[r²SCAN] CsK8Br (R-3m), (01-18) surface: surface energy = 0.1 J/m²
[r²SCAN+rVV10] trigonal Bi2In2Te5 (0001) surface (P-3m1, #164): surface energy = 0.2 J/m²
[r²SCAN] trigonal AsO6SiY (20-21) surface (P312, #149): surface energy = 1.4 J/m²
[r²SCAN+U+rVV10] monoclinic F6K2OW (021) surface (Cm, #8): surface energy = 0.2 J/m²
[r²SCAN] anatase-type O2Zr (102) surface: surface energy = 1.2 J/m² [observed: O2Zr (monoclinic, P21/c): mean surface energy = 1.9 J/m² (surface enthalpy, derived from experimental data)]
[r²SCAN] hexagonal La7Pt3 (0001) surface (P63mc, #186): surface energy = 0.9 J/m²
[r²SCAN] monoclinic Ga2Nb3O12Ta (100) surface (C2/m, #12): surface energy = 0.8 J/m²
[r²SCAN] orthorhombic Fe2Pd (101) surface (Immm, #71): surface energy = 2.0 J/m²
[r²SCAN+U] monoclinic Cr2NiO7 (001) surface (P21/c, #14): surface energy = 0.3 J/m²
[r²SCAN] rock-salt AlP (100) surface (Fm-3m, #225): surface energy = 0.6 J/m²
[PBEsol] tetragonal HMg4Pt2 (101) surface (I-42m, #121): surface energy = 1.3 J/m²
[r²SCAN+rVV10] tetragonal AlRbTe2 (110) surface (I4/mcm, #140): surface energy = 0.3 J/m²
[r²SCAN] hexagonal Al3Hf5N (11-21) surface (P63/mcm, #193): surface energy = 2.1 J/m²
[r²SCAN+rVV10] cubic Br6Cs2HgMg (311) surface (Fm-3m, #225) (remark: perhaps lowered by a distortion): surface energy = 0.2 J/m²
[r²SCAN+D4] orthorhombic O2Te (110) surface (P212121, #19): surface energy = 0.5 J/m²
[r²SCAN+rVV10] HfTa2N (Immm), (103) surface: surface energy = 2.4 J/m²